Formula	Case	Method	Remark	Segregation energy at the most favorable site relative to the corresponding bulk NiSi site, negative if segregating [eV]
Mo on the Ni site at the (110) twin boundary in MnP-type NiSi	segregant areal density 1.47 nm^-2	DFT (PBEsol)	not checked against measurements	-0.41